Computed values

When MoHf2 in #63 (-1% uniaxial strain along [010]) is calculated with v2-sregTM, the computed energy band gap is 0.00 eV.
When Mg4KSb3 in #123 is calculated with DFT-HSE06, the computed energy band gap is 1.13 eV.